We ran HSE06 at r2SCAN's lattice on the nitrogen–zinc complex (N_O–Zn_In) in bixbyite In2O3 (Ia-3, cubic) (charge -1, C1 symmetry, local vibrational mode: the only one, mainly a stretch of In-N) (remark: its lab check passed, but had no case like this) and found that its harmonic vibrational wavenumber is 680 cm-1.